DFT results

vdW-DF3-opt1 predicts that WGa₂Ba₃O₉ (P3̄m1, No. 164) (remark: doubtful) has a direction-averaged hole mass mh (harmonic mean) of 1.251 m_e.
r²SCAN-L predicts that PdNi₂O₄ (Cmmm, No. 65) has a magnetic moment of 0.0 μB per atom.
PET-OMat-S (machine-learned potential) predicts that Nb₃TiC₂N₂ (P4/mmm, No. 123) has a min. optical phonon freq. at Γ (imag. as negative) of -100.9 cm-1.
PBEsol predicts that hexagonal LiIO₃ (+0.8% biaxial strain in the (0001) plane) has an energy relative to the unstrained structure of 0.387 meV per atom and an average in-plane stress (tensile positive) of 0.963 GPa.
PET-OMAD-S (machine-learned potential) predicts that Si₃Al₅ (Cmmm, No. 65) has an incompressibility of 92 GPa.
PET-OMat-S (machine-learned potential) predicts that Pd₇V (Fm3̄m, No. 225) has an enthalpy of formation of -0.1 eV per atom.
HSE06+D3 gives ordered Hf₀.₅Zr₀.₅SSe (Cm, No. 8) (+3% uniaxial strain along [010]) a V/N of 25 Å³ per atom.
r²SCAN+SOC predicts that VWC (P3̄m1, No. 164) has a N(E) within ~0.2 eV of EF of 0.465 states/eV per atom.